Computed values

According to r2SCAN meta-GGA, Al2ZnSr6 (Immm, No. 71) has a Zn 3d electron count per atom (filled states) of 10, an occupied Zn 3d band centre relative to EF of -7.02 eV, an Al 3p electron count per atom (filled states) of 3.2 and an occupied Al 3p band centre relative to EF of -1.10 eV.
According to r2SCAN meta-GGA, Ti3TaAl2C2 (P3m1) has an average interband ε₂ between 800 and 2500 nm of 28.
According to r2SCAN meta-GGA, SnAu2Mg4 (R-3m, No. 166) has an average QTAIM atomic volume of Mg of 7.0 Å3, an average QTAIM atomic volume of Au of 42.0 Å3 and an average QTAIM atomic volume of Sn of 34.0 Å3.
According to r2SCAN shifted to the HSE06 gap, Zn2NaCs3F8 (P-3m1, No. 164) has a refractive index in the long-wavelength limit of 1.47, a high-frequency dielectric constant of 2.15, a 589 nm refractive index of 1.48, a birefringence in the long-wavelength limit of 0.012, a birefringence at a wavelength of 589 nm of 0.012 and an Abbe number Vd of 84.
At the r2SCAN meta-GGA level, Cu6GaAl (Pmm2) shows a density of states at the Fermi level of 0.31 per eV per atom.
According to r2SCAN meta-GGA, Ni3MgLa3 (Cmcm, No. 63) has a ΔEf of -0.2 eV/atom.
At the r2SCAN+rVV10 level, SnCrS3 (R-3, No. 148) shows a cell volume per atom of 21 Å³/atom.
At the r2SCAN meta-GGA level, Sn4In3Mg2 (C2/m, No. 12) shows a free-carrier plasma energy without interband screening of 5.25 eV, a lowest unscreened intraband plasma energy over electric-field directions of 3.52 eV, a lowest volume plasmon energy Ep of 12.23 eV, a LSPR quality factor −ε′/ε″ (λ = 633 nm) of 0.61, a solar absorptance αs (opaque) of 24 % and a daylight transmittance of a 10 nm film of 12 %.
According to r2SCAN+rVV10, NH4F-III has a density-of-states mass of conduction electrons of 0.49 m₀, an effective DOS Nc (T = 300 K) of 8.6e+18 per cm³, an energy difference between the first and second conduction bands of 4.73 eV, an effective mass of holes of 4.6 m₀, a DOS effective mass m*_DOS (holes) of 9.9 m₀ and an effective density of states at the valence band edge at 300 K of 7.8e+20 per cm³.
According to r2SCAN meta-GGA, Ce6Si4S17 (P-1, No. 2) has a μ_0M_s of 0.036 T.
At the r2SCAN meta-GGA level, RuNiYSi2 (I-4m2, No. 119) shows an imaginary part of the interband dielectric function at 3 eV of 9.9 and an imaginary part of the interband dielectric function at 5 eV of 6.9.
At the r2SCAN meta-GGA level, AlInMgY (Pmmm, No. 47) shows a maximum ρλ over the transport axes of 18.0 ×10⁻¹⁶ Ω m².